Calculated properties

Task: estimate the ωB97M-V/SMD//B3LYP-D4 result for the aqueous cleavage of the Si-N bond of Si(NHSiH3)(NH2)2-NH2 (a cluster model of silicon nitride) by OH⁻ with N(CH3)4⁺ (3 further explicit waters, etchant at 1 mol/L, its parts already together, associative path) (remark: this method missed its lab check).
Answer: electronic energy of the third transition state relative to the separated reactants (Si-N breaks) -50.6 kJ/mol and electronic energy of the product complex relative to the separated reactants -108.2 kJ/mol

Q: What does ωB97M-V/SMD//B3LYP-D4 give for the aqueous cleavage of the Ge-O bond of Ge(OGeH3)2(OH)-OGeH3 (a cluster model of GeO2) by HF2⁻ (3 further explicit waters, etchant at 1 mol/L, associative path) (remark: this method missed its lab check; no saddle was found, so a constrained structure stands in for it)?
A: The electronic energy of the third transition state relative to the separated reactants (Ge-O breaks) is -44.1 kJ/mol.

Task: estimate the ωB97M-V/SMD//B3LYP-D4 result for the cleavage of the Si–N bond in the silicon nitride model cluster SiF$_3$-NHSiH$_3$ by aqueous HF$_2$⁻ in the presence of NH$_4$⁺ (associative mechanism, 3 additional explicit waters, preformed etchant complex at 1 mol/L) (remark: this method missed its lab check).
Answer: electronic energy of the third transition state relative to the separated reactants (Si-O forms) -80.9 kJ/mol and electronic energy of the third intermediate relative to the separated reactants (adduct) -135.7 kJ/mol